Task: estimate the HSE06 result for In2AlP2Sb (Cm, No. 8).
Answer: calculated min. direct gap 1.124 eV

Task: estimate the PBEsol+U result for CsLiMnTe2 (I-4m2) (-0.8% biaxial strain in the (001) plane) (remark: not the ground state).
Answer: magnetization M 1.00 μB/atom